formula & symmetry & case & theory & remark & result \\
\hline
Fe6SnGe & P4/mmm & - & hybrid DFT (HSE06) & - & atomic volume 13.7 A^3/atom \\
Cu$_{3}$Te$_{2}$ & P4mm, no. 99 & in the Ag$_{3}$Te$_{2}$ lattice & DFT (r2SCAN) & - & mean NN distance 2.575 Å; mean distance between the Cu site and its first-shell neighbors 2.804 Å \\
WFr$_{2}$OCl$_{5}$ & I4mm, no. 107 & at 8 gigapascals & DFT (r2SCAN) & - & lowest q = 0 optical phonon frequency ν$_{opt}$ (minus sign if imaginary) 51.10 cm^-1 \\
PtRaBr$_{6}$ & R-3m, no. 166 & - & DFT (r2SCAN) & - & lowest q = 0 optical phonon frequency ν$_{opt}$ (minus sign if imaginary) -30.58 cm^-1 \\
MnCs$_{2}$Cl$_{4}$Br$_{2}$ & I4/mmm, no. 139 & - & PBEsol+U & - & magnetic moment per atom 0.33 μ_B/atom \\
AuPdCa$_{2}$ & Fm-3m, no. 225 & +1% (110) biaxial strain & MS2 & - & atomic volume 22.9 A^3/atom \\
NiRuW$_{2}$ & I4/mmm, no. 139 & - & DFT-PBEsol & - & single-crystal elastic constant C13 221.2 GPa; single-crystal elastic constant C33 483.6 GPa; single-crystal elastic constant C44 180.3 GPa; intraband plasma frequency ω$_{p}$ (isotropic average) 6.309 eV; in-plane Drude plasma frequency 6.602 eV; unscreened plasma frequency along c 5.677 eV \\
WRb$_{2}$OCl$_{5}$ & I4mm, no. 107 & - & DFT (r2SCAN) & - & calculated E$_{g}$ 0.00 eV \\
fluorite-type SiO$_{2}$ & - & - & DFT-PBEsol & - & lowest q = 0 optical phonon frequency ν$_{opt}$ (minus sign if imaginary) 286.8 cm^-1 \\
Li2PdAl & F-43m & on the lattice of Li2AgAl & rev-vdW-DF2 & - & D(E) averaged from about 0.2 eV below to about 0.2 eV above E$_{F}$ 0.403 states/eV per atom; mean magnitude of the group velocity on the Fermi surface 8.011 10⁵ m/s \\
AuCs$_{5}$O$_{2}$Te & P4/mmm, no. 123 & - & GAM & - & B$_{0}$ 16 GPa \\
RuHf$_{2}$Ta$_{2}$ & I4/mmm, no. 139 & - & MACE-MPA-0 (machine-learned potential) & - & modulus of rigidity (Hill average) 49.54 GPa; modulus of elasticity (Hill average) 134.8 GPa; single-crystal elastic constant C11 279.2 GPa; single-crystal elastic constant C12 114.6 GPa; single-crystal elastic constant C13 143.8 GPa; single-crystal elastic constant C33 156.4 GPa \\
ordered Ba$_{0.5}$Ca$_{0.5}$N$_{6}$ & Pm, no. 6 & - & DFT-PBEsol & - & conduction-band effective mass 2.12 mₑ \\
AlCu$_{6}$Ta & P4/mmm, no. 123 & in the TaPd$_{6}$Al lattice & DFT-PBEsol & - & D(E) averaged from about 0.2 eV below to about 0.2 eV above E$_{F}$ 0.667 states/eV per atom \\
Ti2W3 & R-3m & +2% biaxial strain in the (0001) plane & hybrid DFT (HSE06) & without LO-TO splitting & highest Γ-point phonon frequency 277 cm^-1 \\
K2SnF6 & P-31m & - & DFT (r2SCAN) & - & atomic volume 17.7 A^3/atom \\
AlSeI & C2/m & - & DFT (LDA) & without LO-TO splitting & highest Γ-point phonon frequency 426 cm^-1 \\
Nb$_{2}$Ta$_{4}$C$_{3}$ & P31m, no. 157 & - & PBEsol+DMFT & - & largest local d moment surviving at long times in the paramagnet 0.063 μB; largest instantaneous d-shell magnetic moment 1.679 μB; quasiparticle mass renormalization 1.030 \\
NbZr$_{2}$HfN$_{4}$ & Pmmm, no. 47 & - & DFT-PBEsol & - & lowest q = 0 optical phonon frequency ν$_{opt}$ (minus sign if imaginary) 112.6 cm^-1 \\
LiNiP & P4/nmm & - & DFT (r2SCAN) & - & atomic volume 13.3 A^3/atom \\
Zn$_{3}$CaSeTeS$_{2}$ & Pmm2, no. 25 & - & hybrid DFT (HSE06) & - & Debye temperature derived from elastic moduli 233.9 K \\
CdZn$_{3}$Mg$_{2}$Se$_{4}$Te$_{2}$ & Cm, no. 8 & - & PET-OMAD-S (machine-learned potential) & - & B$_{0}$ 48 GPa \\
CdIr$_{2}$Ba & R-3m, no. 166 & - & DFT-PBEsol & - & D(E) averaged from about 0.2 eV below to about 0.2 eV above E$_{F}$ 0.672 states/eV per atom; modulus of rigidity (Hill average) 31.95 GPa; modulus of elasticity (Hill average) 85.49 GPa; single-crystal elastic constant C11 238.8 GPa; single-crystal elastic constant C12 108.8 GPa; single-crystal elastic constant C13 17.25 GPa \\
InSbS$_{3}$ & C2/m, no. 12 & -1% (100) biaxial strain & r²SCAN+D3(BJ) & - & atomic volume 24.0 A^3/atom \\